Simulation summary

| crystal | space group | functional | specific surface energy [J/m²] |
|---|---|---|---|
| AlCu2BTe4 (102) surface | I-4 | r2SCAN | 0.40 |